Calculated properties

## H2O2 + GeHF2(GeH3) → H2O + GeHF2(OGeH3) (in water), 1 M undissociated species in pure water, implicit solvent only
r2SCAN-D4/SMD//B3LYP-D4 results
remark: checked against only a few measurements
Gibbs energy of reaction at 25 °C: -362.6 kJ/mol